Computed values

## GaAlAs₂ in the P-4m2 structure with 12.5% Mg occupancy of the Al sublattice (1.4×10²¹ cm⁻³), ordered alloy supercell, periodic charge-neutral doping, pristine r2SCAN lattice constants, SOC not included
TASK on r2SCAN geometries results
remark: the same calculation in HSE06 missed its lab check
hole optical effective mass along c from the rigid bands of the pristine host at equal carrier density: 0.503 m0
optical effective mass in the plane normal to c of the pure host with the Fermi level rigidly shifted to give the same hole density: 0.503 m0

## InAlP₂:Zn (P-4m2, [Zn] = 6.8×10²⁰ cm⁻³, 6.25% of Al sites), ordered alloy supercell, periodic charge-neutral doping, pristine r2SCAN lattice constants, SOC not included
LAK on r2SCAN geometries results
remark: the same calculation in HSE06 missed its lab check
hole optical effective mass along c from the rigid bands of the pristine host at equal carrier density: 0.775 m0
optical effective mass in the plane normal to c of the pure host with the Fermi level rigidly shifted to give the same hole density: 0.668 m0

## 2H-WSe₂:V (P63/mmc, [V] = 6.7×10²⁰ cm⁻³, 4.17% of W sites), layered crystal in bulk form, neutral dopant superlattice, r2SCAN+rVV10 cell parameters of the undoped host, SOC excluded
LAK on r2SCAN+rVV10 geometries results
remark: the same calculation in HSE06 missed its lab check
hole optical effective mass along c from the rigid bands of the pristine host at equal carrier density: 1.14 m0
optical effective mass in the plane normal to c of the pure host with the Fermi level rigidly shifted to give the same hole density: 0.730 m0

## GaAlAs₂:Mg (P-4m2, [Mg] = 3.4×10²⁰ cm⁻³, 3.12% of Ga sites), ordered alloy supercell, periodic charge-neutral doping, pristine r2SCAN lattice constants, SOC not included
LAK on r2SCAN geometries results
remark: the same calculation in HSE06 missed its lab check
hole optical effective mass along c from the rigid bands of the pristine host at equal carrier density: 0.482 m0
optical effective mass in the plane normal to c of the pure host with the Fermi level rigidly shifted to give the same hole density: 0.484 m0